Within PBE, the O_N defect in MoNbN₂ (space group P6₃/mmc, No. 194) (on 1 of 16 sublattice sites) is found to have a lattice parameter along the a axis of 2.889 Å, a c-axis length of 11.62 Å, an average distance from the impurity site to the 6 nearest atoms of 2.251 Å and a volume change per atom of 0.295 %.
ZnHfO3 (space group R3c) was studied in PBEsol, where its lattice parameter along the a axis equals 5.264 Å, its c-axis length equals 14.27 Å, its mass per unit volume equals 8.492 g/cm^3, its mean nearest-neighbour (NN) spacing equals 2.003 Å and its minimum interatomic distance equals 1.994 Å.
Within PBEsol, a neutral Pb vacancy in Li3Pb (space group Fm-3m) (32-atom cell, Pb-rich) is found to have a formation enthalpy of 1.43 eV.
Within PBEsol, a neutral N vacancy (next to 6 Sc) in Sc3AlN4 (space group R-3m) (32-atom cell) is found to have an avg. 1NN radial relaxation around the defect (+ outward, − inward) of 0.058 Å and a largest atomic shift in the host crystal of 0.061 Å.